First-principles data

Crystal, Method, Remark, Result
"one Mo adatom at the A step of Ru(0001), the step with a square microfacet", transition-state theory on PBEsol, "the same calculation in r2SCAN+rVV10 missed its lab check on barriers; the prefactor is assumed, and may be tenfold off", step-down rate per path via exchange with a step-edge atom at 25 °C 430000 s⁻¹; step-down rate per path via exchange with a step-edge atom at 100 °C 1e+07 s⁻¹; step-down rate per path via exchange with a step-edge atom at 250 °C 3.7e+08 s⁻¹; step-down rate per path via exchange with a step-edge atom at 400 °C 2.8e+09 s⁻¹
one adsorbed ruthenium atom at a step with a triangular microfacet (B type) on the (111) surface of iridium, transition-state theory on r²SCAN+rVV10, "this method missed its lab check on barriers; functionals disagree on its spin; the prefactor is assumed, and may be tenfold off", step-down rate per path via exchange with a step-edge atom at 25 °C 3900 s⁻¹; step-down rate per path via exchange with a step-edge atom at 100 °C 230000 s⁻¹; step-down rate per path via exchange with a step-edge atom at 250 °C 2.3e+07 s⁻¹; step-down rate per path via exchange with a step-edge atom at 400 °C 3e+08 s⁻¹
a single Rh adatom at a close-packed step of Mo(110), transition-state theory on RPBE with r²SCAN+rVV10's prefactor, "the same calculation in r2SCAN+rVV10 missed its lab check on barriers; the prefactor is assumed, and may be tenfold off", step-down rate per path via exchange with a step-edge atom at 25 °C 3.5e-05 s⁻¹; step-down rate per path via exchange with a step-edge atom at 100 °C 0.079 s⁻¹; step-down rate per path via exchange with a step-edge atom at 250 °C 530 s⁻¹; step-down rate per path via exchange with a step-edge atom at 400 °C 71000 s⁻¹
a single Ir adatom at a B step (with a triangular microfacet) of Rh(111), transition-state theory on PBEsol, "the same calculation in r2SCAN+rVV10 missed its lab check on barriers; the adatom is metastable, as it's lower once it enters or rearranges the surface; the prefactor is assumed, and may be tenfold off; only a scale, as the barrier is under 3 kT", step-down rate per path via exchange with a step-edge atom at 100 °C 1.4e+11 s⁻¹; step-down rate per path via exchange with a step-edge atom at 250 °C 3e+11 s⁻¹; step-down rate per path via exchange with a step-edge atom at 400 °C 4.6e+11 s⁻¹
"single Cu adatom at a B-type step on Cu(111) with 50% Mg in the edge row, at every other site", transition-state theory on RPBE with r²SCAN+rVV10's prefactor, "the same calculation in r2SCAN+rVV10 missed its lab check on barriers; the adatom is metastable, as it's lower once it enters or rearranges the surface; the added element's arrangement is assumed; the prefactor is assumed, and may be tenfold off; only a scale, as the barrier is under 3 kT", step-down rate per path via exchange with a step-edge atom at 250 °C 1.4e+11 s⁻¹; step-down rate per path via exchange with a step-edge atom at 400 °C 2.6e+11 s⁻¹